Simulation summary

When a neutral P-on-Ga antisite in AlGa3P4 (space group P-43m) (32-atom cell) is calculated with PBE0@PBE, the computed widest gap near the Fermi level is 1.085 eV and the computed gap between filled and empty levels is 1.073 eV.

When a V_N^{×} center (next to 1 Sn and 3 Zn) in rhombohedral ZnSnN2 (zinc tin nitride) (space group R3m, no. 160) (28-atom supercell) is calculated with RPBE, the computed widest gap near the Fermi level is 0.518 eV and the computed gap between filled and empty levels is 0.000 eV.

We ran PBE on an Y_Ta^{×} center (site 2 of 2) in monoclinic LaYTa2O8 (space group C2, no. 5) (24-atom supercell) and found that its computed widest gap near the Fermi level is 3.589 eV and its computed gap between filled and empty levels is 0.310 eV.

We ran HSE06@PBE on I substituting for Cl in H6AlO4Cl (space group C2/c) (1 in 4) and found that its computed widest gap near the Fermi level is 6.065 eV and its computed gap between filled and empty levels is 6.065 eV.